DFT results

Compound, Symmetry, Method, Theoretical band gap [eV]
monoclinic Cs₂SnGeF₂Br₄, Pm, r2SCANh+SOC, 3.60
Ti4Co2Al3Ga3, I4/mmm, HSE06, 0.00
cubic CuCoZnGa, F4̄3m, HSE06, 0.00
MgHg3Te4, I-42m, HSE12, 0.97
trigonal V₆CN₂, P3̄1m, HISS+SOC, 0.00
monoclinic Cd₃HgSTe₃, Pm, HSE06, 0.91
rhombohedral ScAlN₂, R3̄m, AM05, 0.62
LuGeS, P4/nmm, r2SCAN, 0.00